Experimentally, Ir (fcc, Fm-3m) has a work function of 5.3 eV (polycrystal). According to r2SCAN+rVV10 on rescaled PBEsol geometries, the (331) surface of Ir (space group Fm-3m) (unreconstructed, vicinal to (111)) (remark: not checked against measurements) has a workfunction of 5.18 eV. According to ωB97M(2)//PBE0-D3(BJ), the gas-phase reaction MoOBr3 → MoOBr2 + Br (remark: not checked against measurements) has a molar reaction enthalpy at 298 K of 271.5 kJ mol⁻¹. At the B2GP-PLYP-D3(BJ)//ωB97X-D3(BJ) level, non-resonant production of the Bi⁺/F⁻ ion pair by electron impact on gaseous BiF (remark: not checked against measurements; an atom's spin-orbit lowering may be too small) shows a thermochemical threshold Eth(0 K) of 7.79 eV. According to ωB97M(2)//PBE0-D3(BJ), the gas-phase reaction Ru(EtCp)(dmpd) + HF → Ru(dmpd)F + EtCpH (dmpd: 2,4-dimethylpentadienyl) (remark: not checked against measurements) has an enthalpy change of the reaction at 298 K of 240.6 kJ mol⁻¹.